DFT results

r²SCAN+rVV10 run on amorphous SiO2 with 4.1 OH per nm², band of the umbrella of CH3 bonded to C (mixed with the wag of CH2 bonded to C and N; 3 modes per cell) at the reacting site after the step O-H* + Hf(NEtMe)4 → O-Hf(NEtMe)3* + HNEtMe, 1.5 nm² cell (remark: one small patch, and a learned potential made the glass; the product may have lower forms) finished: share of the named motion in the band = 68 %
r²SCAN+rVV10 run on clean Si(001)-(2×1) surface, band of the scissor of SiH2 bonded to Si (mixed with the scissor of SiH2 bonded to Ge and Si; one mode per cell) at the reacting site after the step Si2H6(g) → Si2H5* + H* (at the two atoms of one dimer (bare Si and bare Ge)), slab model with a cell area of 2.4 nm² (remark: the product may have lower forms) finished: share of the named motion in the band = 68 %